Computed values

acetylacetone (enol) adsorbed on hydroxylated rutile SnO2(110), with 4.7 terminal OH and 4.7 bridging OH per nm², adsorbed as the whole molecule, 0.78 per square nanometre by RPBE-D3//r2SCAN+rVV10 (remark: not checked against measurements; depends on the slab's thickness) => adsorption energy (negative if bound) -0.64 eV
NiCl₂(101̄4), reaction Ni(hfac)* + Cl* → Ni vacancy + NiCl(hfac)(g) at a top Ni atom (originally bonded to 5 Cl), 1.44 nm² supercell by r2SCAN+rVV10 (remark: not checked against measurements) => desorption energy of the etch product 2.81 eV